First-principles data

TaMnCoAl [F-43m], +2.4% biaxial strain in the (110) plane by hybrid DFT (HSE06) → mass density 10.15 g/cm^3, average nearest-neighbour interatomic distance 2.543 Å, minimum first-shell distance around Al 2.540 Å, maximum first-shell Al–neighbour separation r_max 2.614 Å, εzz (z normal to the (110) plane) -1.295 %
Nb2Au [C2/m] by DFT (r2SCAN) → mass density 11.88 g/cm^3, average nearest-neighbour interatomic distance 2.793 Å, lattice parameter a 10.46 Å, b lattice parameter 3.443 Å, cell parameter along the c axis 6.186 Å, interaxial angle β in the conventional cell 106.1 deg
cubic perovskite CaNbO3 [Pm-3m] by DFT (r2SCAN) → mass density 4.706 g/cm^3, average nearest-neighbour interatomic distance 2.164 Å, lattice parameter a 3.997 Å, average of the 6 shortest interatomic distances from the Nb site 1.999 Å
In3 S4 [Cmmm] by DFT (r2SCAN) → mass density 4.928 g/cm^3, average nearest-neighbour interatomic distance 2.648 Å, lattice parameter a 7.802 Å, b lattice parameter 10.66 Å, cell parameter along the c axis 3.829 Å, average of the 6 shortest interatomic distances from the In site 2.688 Å
SbScO3 [R3m] by hybrid DFT (HSE06) → mass density 4.795 g/cm^3, average nearest-neighbour interatomic distance 2.008 Å, lattice parameter a 5.854 Å, cell parameter along the c axis 7.517 Å, average of the 6 shortest interatomic distances from the Sc site 2.144 Å
UFeSe3 [Cmcm] by DFT (PBEsol) → mass density 9.477 g/cm^3, average nearest-neighbour interatomic distance 2.514 Å, lattice parameter a 3.815 Å
Ga1 Lu1 Zn2 [Cmcm] by DFT (r2SCAN) → mass density 8.952 g/cm^3, average nearest-neighbour interatomic distance 2.640 Å, lattice parameter a 4.273 Å, b lattice parameter 10.02 Å, cell parameter along the c axis 6.510 Å, average of the 17 shortest interatomic distances from the Lu site 3.195 Å
Ge1 Li2 Se4 Zn1 [I-42m] by hybrid DFT (HSE06) → mass density 4.200 g/cm^3, average nearest-neighbour interatomic distance 2.420 Å, lattice parameter a 5.573 Å, cell parameter along the c axis 11.91 Å, average of the 4 shortest interatomic distances from the Se site 2.471 Å; vs measured: Ge1 Li2 Se4 Zn1 (monoclinic, Pc): density 4.193 g/cm³ (calculated from X-ray cell)